First-principles data

Calculations on Va_Cd^0 (next to 3 O and 1 S) in Cd2 O1 S1 (P3m1) (36-site supercell) with LDA yield a largest atomic spin magnetic moment of 0.000 Bohr magnetons.